Calculated properties

Calculations on Ti2Sn in P63/mmc, No. 194 ([1-100], [0001] shear strain component = +2.4%) with DFT-r2SCAN yield a mean nearest-neighbour (NN) spacing of 2.757 Å, a smallest first-neighbour distance of titanium of 2.731 Å and a longest Ti–neighbour distance in the first coordination sphere of 3.102 Å.

With DFT-r2SCAN, we obtain for WAg2Ni2 in C2/m, No. 12 (biaxially strained by -3% in the (001) plane, cell otherwise fixed) a mean nearest-neighbour (NN) spacing of 2.472 Å, a smallest first-neighbour distance of tungsten of 2.429 Å and a longest W–neighbour distance in the first coordination sphere of 3.026 Å.